When Rh6 Sb3 Si1 Sr1 in P-6m2 is calculated with r²SCAN, the unscreened plasma frequency is 3.07 eV, the root-mean-square Fermi velocity is 4.24 ×10⁵ m/s, the ρ0λ product is 23.8 ×10⁻¹⁶ Ω m², the lowest Drude plasma frequency is 2.81 eV, the largest principal value of ωp is 3.18 eV and the ρλ product along the best axis is 22.1 ×10⁻¹⁶ Ω m².